{"compound": "Mo7Ti", "space_group": "P4/mmm, no. 123", "method": "AM05", "atomic volume [Å3/atom]": 15}
{"compound": "Cd2S2Se2Sn", "space_group": "Fmm2, no. 42", "method": "DFT (LDA)", "atomic volume [Å3/atom]": 26}
{"compound": "Pb2CdI6", "space_group": "P-31m", "system": "at 1.5 GPa", "method": "CHGNet 0.3.0+D3(BJ) (machine-learned potential)", "remark": "doubtful: it relaxed to a cell whose proportions differ from the given one's by over 8%", "atomic volume [Å3/atom]": 36}
{"compound": "Ga5InP3Sb3", "space_group": "P3m1, no. 156", "method": "DFT (r2SCAN)", "atomic volume [Å3/atom]": 25}